Calculated properties

- bare W(110), reaction Cu(acac)2 → Cu(acac)* + acac* (dissociative adsorption), 1.13 nm² cell: r2SCAN+rVV10 (remark: crowded by its periodic images; the saddle covers only a later part of the step) zero-point correction to the activation barrier (from the adsorbed state) -0.01 eV, zero-point correction to the transition-state energy (relative to the separated reactants) -0.13 eV
- orthorhombic MgZnO2 (Pmc2₁) doped with Ga at 3.12% of the Mg sites, i.e. 6.6×10²⁰ Ga per cm³, ordered alloy, periodic array of neutral dopants, at the undoped r2SCAN lattice, no spin-orbit coupling: LAK on r2SCAN geometries (remark: not checked against measurements) Fermi level above the conduction band edge 0.729 eV
- net reaction Ru(CH2CHCHCH2)(CO)3(gas) + 4 HCHO(gas) → Ru(solid) + 2 C2H2(gas) + 7 CO(gas) + 5 H2(gas): r2SCAN+rVV10//rev-vdW-DF2 (remark: this method missed its lab check, putting depositions too far uphill) electronic reaction energy 9.34 eV, reaction free energy with each gas at 1 bar (200 °C) 2.25 eV, reaction free energy with each gas at 1 bar (300 °C) 1.02 eV, reaction free energy with each gas at 1 bar (400 °C) -0.21 eV
- bare Mo(110), C atom (in CH3Si; bonded to 3 H and Si) of reacted SiMeCl3 (split into CH3Si (on Mo) and 3 × Cl (on Mo)), coverage 0.89 per nm²: r2SCAN+rVV10 (remark: other products may be lower) bond length C-H 1.09 Å, bond length C-Si 1.88 Å, height above the adsorbate-free surface's top heavy atom 3.7 Å
- the reaction Co(CO)3(NO)* → Co(CO)3* + NO* on Al/Co-terminated CoAl(110) precovered with 17.6 Co per nm², 0.91 nm² cell: optB88-vdW//rev-vdW-DF2 (remark: the same calculation in rev-vdW-DF2 missed its lab check on clean surfaces' barriers; it may split as it lands; no saddle was found on the path) energy of the proposed path's top above the adsorbed reactant 0.73 eV
- gaseous TiCl2Br, name: bromodichlorotitanium: binary-encounter-Bethe (BEB) theory on Hartree-Fock orbitals with an ωB97M-V threshold (remark: not checked against measurements; its ionization threshold is unsure) total electron-impact ionization cross section at 10 eV 0.0281 Å², total electron-impact ionization cross section at 12 eV 0.140 Å², total electron-impact ionization cross section at 15 eV 1.68 Å²
- substitutional S–V_Al pair diffusion along the Σ3 (111)[1-10] symmetric tilt grain boundary in CsCl-type NiAl: r2SCAN (remark: not checked against measurements; the defect's lowest form includes an antisite, and might come apart; a path might leave an antisite behind; may depend on the cell's width; a lower path may exist) migration barrier (along [1-10]) 1.62 eV, migration barrier (along [11-2]) 1.62 eV, migration barrier in the easiest direction minus the bulk's -0.70 eV, migration barrier in the easiest direction minus the bulk's, plus the segregation energy -1.31 eV
- Ta(CH3O)(NH2)* → Ta(CH3O)* + NH2* on the N-terminated ε-TaN(10-11) surface: RPBE//rev-vdW-DF2 activation barrier from the adsorbed reactant 0.64 eV
- scandium-doped HfO2, monoclinic P21/c polymorph, 12.5% cation-site substitution, 3.12% of O sites vacant as compensation, clamped to the polar phase's (001) plane at +2% biaxial strain, in its own lowest orientation, one quasi-random Hf28Sc4O62 cell: HSE06 on r2SCAN+rVV10 geometries (remark: not checked against measurements) energy relative to the polar Pca21 film -92.6 meV per formula unit
- HBr adsorbed on α-cristobalite SiO2(101) with 4.9 NH2 per nm², coverage 0.61 per nm², intact: r2SCAN+rVV10 (remark: the surface is metastable, as it has a lower form; at best metastable, as a reacted form is lower in r2SCAN+rVV10) shortest hydrogen bond (Br-H···O, from the adsorbate's H to the acceptor) 1.87 Å, largest change in Br-H bond length on adsorption 0.031 Å
- AlAs(110) clean surface, neutral Si atom on Al's site, 1.36 nm² cell: r2SCAN+rVV10 Bader charge of the Si atom (in the top atomic layer) 0.83 e, Bader charge of the Si atom (in the second atomic layer) 1.20 e, Bader charge of the Si atom (in the third atomic layer) 1.19 e, Bader charge of the Si atom (in the fourth atomic layer) 1.22 e, Bader charge of the Si atom (in the sixth atomic layer) 1.20 e
- amorphous In-Ga-O with In:Ga = 1:2, Ga atom (bonded to 4 O at 1.82 to 1.89 Å), defect-free, quenched sample 5: r2SCAN (remark: such values missed their lab check; a learned potential made the glass) quadrupole coupling C_Q of ⁷¹Ga -15.4 MHz, field-gradient asymmetry η 0.45
- Sb substituting for Si at the coincidence interface of tetragonal MoSi2(110) with two sheets of graphene, one solute atom per 0.71 nm², matched at 4:13 surface cells, rotated by 13.9°, graphene strained by 2.1% and 1.8%: r2SCAN+rVV10 (remark: not checked against measurements; an idealized interface, with no sites tried inside the graphene) free-surface segregation energy from a substitutional site in bulk MoSi2 (negative if bound) (solute on the MoSi2 fracture surface) -2.44 eV
- bare Co(0001), surface Co atom (bonded to 9 Co, and to C and W of the adsorbate; level with the adsorbate-free surface's top heavy atom) beside the adsorbed product of the step W(CO)5* → W(CO)4* + CO* (earlier: W(CO)6 dissociates at its bond to CO), coverage 1.19 per nm²: PBEsol ΔSCF on r2SCAN+rVV10 geometries (remark: its lab check passed, but had no case like this; the product may have lower forms; about the mean of a spin-split line) core-level Co 2p3/2 binding-energy shift (relative to the substrate's own line) 0.02 eV
- thermal ALD CoSi film on a CoSi(100) substrate with mixed Co/Si termination, dosed with Co(C5H5)2, then SiH4, then H2, doses: 10 Pa for 2 s then 100 Pa for 10 s then 100 Pa for 10 s, with 5 s purges: a mean-field microkinetic model on r2SCAN+rVV10//rev-vdW-DF2 (worse than guessing on published processes) (remark: this model missed its lab check; growth from the precursor alone may be false; the model has no sink for the precursor's carbon, so any that stays limits growth; the slab's lower magnetic state isn't used; self-limited growth, off the film's composition, with solid SiC favoured) net Co growth per cycle (400 °C) 0.38 atoms/nm², net Si growth per cycle (400 °C) 0.76 atoms/nm²
- amorphous multicomponent oxide with In, Ga and Zn cations in a mole ratio of 3:1:1, In atom (bonded to 5 O; 3.92 Å from the defect) at an O vacancy holding two H (charge +2; as one H on metal and a hydroxyl; the missing O was bonded to 1 In and 2 Ga; nearest metals Ga at 1.9 Å, Ga at 2.2 Å, In at 2.8 Å, In at 3.4 Å and In at 3.5 Å): r2SCAN (remark: such values missed their lab check, which had only other elements; a learned potential made the glass; the sign means little, as η is near 1) quadrupole coupling C_Q of ¹¹⁵In 233 MHz, field-gradient asymmetry η 0.94
- niobium(III) nitride (NbN) (space group Fm-3m), under a constant hydrostatic tension of 2 GPa, in shear on (110) along [1-10], other stresses relaxed, stress and strain counted from the hydrostatic state: PBEsol (remark: not checked against measurements; in r2SCAN the structure is unstable, or nearly so, even before it's strained; earlier instabilities weren't tested) ideal shear strength (first peak of the true stress) 26.3 GPa, engineering shear strain at the peak stress 17.5 %
- clean m-ZrO2(-111), ligand transfer O* + BBr3 → O-BBr2* + Br*, which hands Br to a top Zr atom (originally bonded to 6 O), 1.33 nm² cell: r2SCAN+rVV10 (remark: the saddle covers only a later part of the step) Bader charge of the reacting Zr atom at the transition state 2.66 e, Bader charge of the reacting O atom at the transition state -1.55 e, Bader charge of the reacting B atom at the transition state 1.90 e, Bader charge of the reacting Br atom at the transition state -0.61 e
- HfO2 (space group Pca21), Sr on Hf's site, charge -1, spin 1/2, about C1 symmetry, nucleus: Hf with 7 O at 2.02 to 2.24 Å, 2.08 Å from the atom with the most spin: HSE06 (remark: this charge is never the stable one; the electron may be partly the host's own; the isotropic part lacks core polarization) principal ¹⁷⁷Hf hyperfine value (smallest in size) -24.1 MHz, principal ¹⁷⁷Hf hyperfine value (middle in size) -25.7 MHz, principal ¹⁷⁷Hf hyperfine value (largest in size) -27.3 MHz
- ZrSiO4 (space group I41/amd), Rh on Zr's site, in the growth that favours it most, with chemical potentials relative to the elements of -0.32 eV for Rh and -8.92 eV for Zr: r2SCAN with HSE06 band edges (remark: the defect may not keep this charge in a larger cell; not checked against measurements) formation energy with Fermi level at valence band top (charge +3) 1.95 eV
- amorphous In-Ga-O with In:Ga = 1:5, O atom (bonded to 3 Ga; 2.53 Å from the defect) at an O vacancy holding one H (charge -1; as H on metal; the missing O was bonded to 3 Ga; nearest metals Ga at 1.4 Å, Ga at 1.9 Å, Ga at 2.0 Å, Ga at 3.2 Å and Ga at 3.5 Å): HSE06 on r2SCAN geometries (remark: such values missed their lab check; a learned potential made the glass; metals trap two of the electrons, and in HSE06 such forms are almost never as stable as charge +1) quadrupole coupling C_Q of ¹⁷O 3.68 MHz
- bare (10-10) facet of AlN, band of the Al-N stretch of N bonded to Al and two C (one mode per cell) at the reacting site after the step Hf(NMe2)4 → Hf(NMe2)3* + NMe2*, 0.9 nm² cell: PBEsol (remark: not checked against measurements; the product may have lower forms; less sure, as it couples to atoms that were held) infrared intensity (per cell, field normal to the surface) 1.8 km/mol
- solid Os(C11H18)(cod) (C11H18 has SMILES C=C(CC(C)=C([CH2-])C)[C-](C)C), molecular crystal, space group P21/c, 4 formula units per primitive cell, hypothetical packing copied from the Ru analogue: rev-vdW-DF2 density 1.903 g/cm³, lattice constant along the unique axis 11.531 Å
- carbon (C) (space group Fd-3m), C interstitial at the 90° Shockley partial dislocation, Burgers vector 1/6⟨112⟩, line along ⟨110⟩, glide plane (111), core structure: glide set, with the double-period reconstruction, one defect per 10.1 Å of line: HSE06 on r2SCAN geometries (remark: not checked against measurements) transition level above the bulk valence band (0/-1, in the bulk) 4.22 eV